At the DFT-r2SCAN level, InGaAsSb [Pmm2] (-1.5% biaxial strain in the (010) plane) shows a strain energy of 4.738 meV per atom and an average in-plane stress (tensile positive) of -1.747 GPa. At the PET-MAD-S 1.6 (machine-learned potential) level, Hg3InNa8Pb4 [P-6m2] ((0001) in-plane biaxial strain of +3%, no out-of-plane cell relaxation) shows a strain energy of 10.12 meV per atom and an average in-plane stress (tensile positive) of 1.753 GPa. At the PET-OMat-S (machine-learned potential) level, Mo3P [I-42m] (-1.2% biaxial strain in the (001) plane) shows a strain energy of 4.793 meV per atom and an average in-plane stress (tensile positive) of -4.436 GPa. According to DFT-PBEsol, AsIMg2 [R3m] (-3% [11-20] uniaxial strain) has a strain energy of 3.376 meV per atom and a uniaxial stress (tension positive) of -1.161 GPa. According to PET-OMat-S (machine-learned potential), HfNiSi2 [Pmn2_1] (under biaxial strain of +2.25% in the (001) plane) has a strain energy of 10.13 meV per atom and an average in-plane stress (tensile positive) of 4.777 GPa. According to SevenNet-l3i5 (machine-learned potential), AuEu2Pt [Fm-3m] (under biaxial strain of +2.4% in the (001) plane) has a strain energy of 6.850 meV per atom and an average in-plane stress (tensile positive) of 1.815 GPa. According to PBE+D3(BJ), Mo3ReS8 [Imm2] (under biaxial strain of +2% in the (001) plane) has a strain energy of 4.874 meV per atom and an average in-plane stress (tensile positive) of 2.276 GPa. At the DFT-r2SCAN level, AlCoNbRu [P4mm] (under biaxial strain of -2.4% in the (001) plane) (remark: doubtful) shows a strain energy of 17.83 meV per atom.